Calculated properties

Mn2Ga5 [P4/mbm], (100) surface, ending in Ga over Ga and Ga by DFT (r2SCAN) => workfunction 4.5 eV
V2MoO8 [Cmm2], (150) surface, ending in half a plane of O over O by r2SCAN+rVV10 => surface energy σ 0.5 J/m^2
ordered In0.125Ga0.875As [F-43m, cubic], As-on-Ga antisite defect, 24g (0.0, 0.25, 0.25), in the defect's most favourable growth limit by r2SCAN with HSE06 band edges (remark: further charges may be stable) => charge-state +1 formation energy (EF at the VB maximum) 0.78 eV, charge-state 0 formation energy (EF at the VB maximum) 1.39 eV
Ir3Se8 [R-3], dilute Si solute by DFT (r2SCAN) (remark: it replaces Se) => ΔH_sol at saturation -0.15 eV, solute misfit volume -4.0 Å³ per solute atom
AgCd2GaSe4 [I-42m, tetragonal], Cd-on-Ag antisite defect, at the allowed chemical potentials that minimize its formation energy by r2SCAN+rVV10 with HSE06 band edges (remark: further charges may be stable) => charge-state +1 formation energy (EF at the VB maximum) -0.67 eV, charge-state 0 formation energy (EF at the VB maximum) 0.76 eV
sodium ditellurite (Na2Te2O5) [C2/c, monoclinic], O vacancy, site (0.25, 0.25, 0.37), multiplicity 8, Wyckoff letter f by hybrid DFT (HSE06) (remark: further charges may be stable) => E(0/2+) - E_VBM 1.91 eV, E_CBM - E(0/2+) 2.18 eV
Cu2HgIn2S5 [Cm], (001) surface, ending in half a plane of Cu over S by DFT (r2SCAN) => mean surface excess energy per unit area 0.46 J/m^2, tensile surface stress averaged over both faces and all in-plane directions 0.3 N/m
rhombohedral boron carbide, C vacancy, 3a (0, 0, 0), allowed μi giving the lowest defect ΔHf by r2SCAN with HSE06 band edges => ΔHf (EF = E_VBM + Eg/2) 0.12 eV
monoclinic gallium oxide, Al incorporated on the Ga sublattice neighboring N incorporated on the O sublattice by DFT (r2SCAN) (remark: Al_Ga–N_O(+5) may not be converged; Al_Ga–N_O(+4) has rearranged away from the named sites; the host may rearrange around Al_Ga–N_O(+4); the host may rearrange around Al_Ga–N_O(+5)) => E(4+/5+) - E_VBM -0.36 eV
Pr3Tl5 [Cmcm, orthorhombic], (110)-oriented surface, Tl termination above Pr by DFT (r2SCAN) => surface energy σ 0.8 J/m^2
TlIn3S5 [C2/m, monoclinic], (100)-oriented surface, TlS termination above In by DFT (r2SCAN) => Δz of surface Tl (positive away from the slab center) -0.55 Å, Δz of surface S (positive away from the slab center) 0.42 Å
NH4K5Zn4Sn5S17 [I-4m2], (100) surface, ending in S over 2 K, Sn and ZnS5, from the bulk band edges by r2SCAN+rVV10 => IP 5.1 eV